Formula; Symmetry; System; Functional; Mean in-plane tensile surface stress [N/m]
(101)-oriented Ba2HfS4 surface; I4/mmm; half a plane of S termination above Ba; r²SCAN+rVV10; -0.1
white tin (tin); -; (101) facet, Sn termination above Sn; r²SCAN; -0.3
(11-1)-oriented Mg8Rh2Pd surface; C2/m; Mg termination above Mg and Mg; r²SCAN; 1.2
Hf3Zr2Fe2; C2/m; (20-1) surface, ending in half a plane of Zr over Hf; r²SCAN; 0.6
(010)-oriented CuZnF4 surface; C2/c; 4 F termination above Zn; r²SCAN; 0.4
(011)-oriented La6Si7Br3 surface; Pmmn; Br termination above Si; r²SCAN; 0.3
(100)-oriented Ta2P surface; Pnnm; P termination above Ta; r²SCAN; 2.3
(103)-oriented T′-La2PdO4 surface; I4/mmm; half a plane of O termination above O and La; r²SCAN; 1.2
Pd2ZrSn; Fm-3m; (100) surface, ending in half a plane of Pd over ZrSn; r²SCAN; 1.5
Eu2CdAs2; Cmc21; (100) surface, ending in Eu2CdAs2 over Eu2CdAs2; r²SCAN+rVV10; 0.3
(100)-oriented NbCoIrZn surface; F-43m; half a plane of CoIr termination above NbZn; r²SCAN; 2.8
Hf; P63/mmc; (10-10) surface, ending in Hf over 2 Hf; r²SCAN; 1.7
(010)-oriented Li2MgBr4 surface; Cmmm; half a plane of MgBr2 termination above Br; r²SCAN; 0.4
(001)-oriented YSc2In3Te6 surface; C2/m; half a plane of In termination above 3 Te; r²SCAN+rVV10; 0.3
(111)-oriented Cr3Rh surface; Pm-3n; half a plane of Cr termination above Rh; r²SCAN; 0.6
ruthenarsenite (ruthenium arsenide); -; (100) facet, half a plane of Ru termination above As; r²SCAN; 0.9
(211)-oriented bcc sodium surface; -; Na termination above Na; r²SCAN; 0.1
(100)-oriented CaLaPtCu surface; Amm2; half a plane of CaPt termination above LaCu; r²SCAN; 0.7
(101)-oriented CuScZrS4 surface; Imma; half a plane of Zr termination above Cu; r²SCAN; -0.5
(011)-oriented Fe2Al3Si3 surface; P21/c; Si termination above Si and Fe3Al4Si; r²SCAN; 0.7
Ba4Bi3; I-43d; (110) surface, ending in half a plane of Ba over Bi; r²SCAN+rVV10; -0.6
(11-22)-oriented SrCoRuO6 surface; P312; O termination above 2 O; r²SCAN+U; 0.7
(001)-oriented Sc2Mo3Si4 surface; Pnma; Sc2Mo2 termination above Si; r²SCAN; 1.6
(10-1)-oriented LaRuSi2 surface; P21/m; La termination above Ru; r²SCAN; 1.8